Simulation summary

Te substituting for As in InAl2P2As (space group P3m1) (1 in 9) was studied in DFT (LDA) (remark: doubtful: it includes the strain energy of another functional's geometry), where its ΔE_sub equals 0.99 eV.

Within DFT-PBEsol, Ti2Ta2NbVSi12 (space group No. 5) is found to have a DOS within ~0.4 eV of EF of 0.297 states/eV per atom and an enthalpy of mixing ΔH_mix from the P2 end members TiTaVSi6 and TiTaNbSi6 of 1.575 meV/atom.

NaCl-type strontium selenide was studied in SevenNet-l3i5 (machine-learned potential), where its formation energy per atom equals -2.06 eV atom⁻¹. Experimentally, it has a formation enthalpy of -385.8 kJ/mol (298 K).

AlIn7Te2Se3S3 (space group No. 156) was studied in DFT (LDA), where its formation energy per atom equals -0.49 eV atom⁻¹.